Task: estimate the DFT-r2SCAN result for In6GaP2Sb5 (R3m).
Answer: formation energy per atom -0.2 eV/atom